First-principles data

* melt-quenched amorphous InGaZnO$_{4}$ (quench rate 270 K/ps), O atom (bonded to 1 In and 2 Ga; 2.68 Å from the defect) at interstitial H (charge +1; as a hydroxyl; nearest metals Zn at 2.6 Å, In at 2.6 Å, In at 2.7 Å, Ga at 3.4 Å and Ga at 3.4 Å): LAK on r2SCAN geometries (remark: such values missed their lab check; a learned potential made the glass) ¹⁷O C_Q 5.16 MHz